Sc$_5$SbTe$_5$ [C2/m] was studied in r2SCAN+rVV10, where its V/N equals 27.0 Å3/atom.
Within hybrid DFT (HSE06), Ag$_2$CaO$_4$ [I4$_1$/a] is found to have a ΔH$_f$ of -0.82 eV atom⁻¹.
Within hybrid DFT (HSE06), Ag2CO3 [P21/m] is found to have a calculated minimum direct band gap of 2.65 eV and a calculated band gap with SOC of 1.87 eV. In the lab, it shows a band gap of 2.5 eV (monoclinic).
Within r2SCAN+U, Fe$_4$MnZnO$_8$ [F$\bar{4}$3m] is found to have a modulus of elasticity in shear of 70 GPa and an elastic modulus of 185 GPa.
Within the study of doping limits (r2SCAN+rVV10, against HSE06's band edges), GaSr$_2$Se$_4$ [P2$_1$/c] is found to have an n-type doping limit (E$_{CBM}$ − E$_F$) of 0.33 eV, a p-type Fermi level limit above E$_v$ of 0.30 eV and a higher of the two doping limits, each measured into the gap from its band edge of 0.33 eV.
Tl2ZnGeTe4 [I-42m] was studied in r2SCAN+rVV10, where its V/N equals 30.4 Å3/atom.
Within r2SCAN+rVV10, the (001) surface of CaPtCu [Imma] is found to have a surface formation energy of 1.37 J m-2.
HfZnN$_2$ [P3m1] was studied in hybrid DFT (HSE06), where its calculated minimum direct band gap equals 3.72 eV and its calculated band gap with SOC equals 3.31 eV.
Ge$_2$TeSe [Pm] was studied in DFT (r2SCAN), where its magnetization M equals 0.00 μB per atom.
Within DFT (r2SCAN), a (001)-oriented surface of HgAg$_2$SiS$_4$ [I$\bar{4}$2m] (remark: may be polar) is found to have a surface formation energy of 1.06 J m-2.
Sr2BiRuO6 [C2/m] was studied in hybrid DFT (HSE06), where its calculated band gap equals 1.23 eV.
The (210) surface of cubic perovskite KBiO3 [Pm-3m] was studied in r2SCAN+rVV10, where its surface formation energy equals 1.11 J m-2.
Within DFT (r2SCAN), Dy$_3$Se$_4$ [I$\bar{4}$3d] (remark: 4f moments left out) is found to have a magnetization M of 0.00 μB per atom.
A neutral missing Te atom in AlBiTe [Pnma] (Te-rich) was studied in r2SCAN+rVV10, where its energy of formation equals 3.13 eV.
Mg$_3$Sc$_4$ [I4/mmm] was studied in DFT-PBEsol, where its modulus of elasticity in shear equals 28 GPa and its elastic modulus equals 70 GPa.
Within DFT (r2SCAN), CuTiGe [Pnma] is found to have a V/N of 14.4 Å3/atom.
A (02$\bar{2}$1)-oriented surface of Cs$_3$P$_2$I$_9$ [P$\bar{3}$m1] was studied in r2SCAN+rVV10, where its surface formation energy equals 0.23 J m-2.
Ga$_3$Sr$_3$SbSi$_2$O$_{14}$ [P321] was studied in DFT (r2SCAN), where its B$_0$ equals 111 GPa.
Within hybrid DFT (HSE06), ThCCl [C2/m] is found to have a calculated band gap of 0.00 eV.
Within the study of adsorption in BEEF-vdW (on RPBE's structures), a (10$\bar{1}$)-oriented surface of Hf$_6$N$_5$ [C2/m] is found to have a standard deviation of the hydrogen adsorption energy over the BEEF-vdW ensemble of 0.14 eV.
Within HSE06+D3, In3AlAs4 [P-43m] is found to have a ΔH$_f$ of -0.34 eV atom⁻¹.
Zn$_2$Cd$_2$MgS$_5$ [I$\bar{4}$m2] was studied in DFT (r2SCAN), where its modulus of elasticity in shear equals 23 GPa and its elastic modulus equals 62 GPa.
Within hybrid DFT (HSE06), MnGe$_2$O$_6$ [P4$_2$/mnm] is found to have a V/N of 9.2 Å3/atom.
Within DFT (r2SCAN), VNb$_9$O$_{25}$ [I$\bar{4}$] is found to have a hole polaron level depth (ε$_{pol}$ − E$_{VBM}$) of 1.72 eV, a self-trapping energy E$_{ST}$ of a hole of 0.56 eV and a depth of the self-trapped hole level on O of 1.72 eV.